compound	space group	method	result
V₂Sn₃S₃Se₇	P3m1	rev-vdW-DF2	magnetization M 0.15 Bohr magnetons per atom
VRuCoAg	Pmmm	PET-OMat-S (machine-learned potential)	V/N 13.6 Å³ per atom